formula, system, theory, remark, "highest occupied level of the slab (before the step, relative to vacuum) [eV]", "lowest unoccupied level of the slab (before the step, relative to vacuum) [eV]", "change in the cell's outward dipole (at the transition state, from the surface before the step) [e Å]", Hirshfeld charge of the reacting H atom (at the transition state) [e]
amorphous SiO2 with 4.1 OH per nm², "reaction O-H* + MgCp2 → O-Mg(C5H5)* + CpH (first ligand exchange), 1.45 nm² cell", r2SCAN+rVV10, one patch of a glass that a learned potential made; the reference surface relaxed to a lower form, -7.91, -1.75, 0.03, 0.08